Crystal  Symmetry  Case  Theory  Remark  net spin magnetic moment per cell [Bohr magnetons]  Maximum local spin moment [Bohr magnetons]
cubic monocalcium silicate perovskite  Pm-3m  Gd_Ca defect, 1 in 8  MS-B86bl  doubtful  6.605  6.406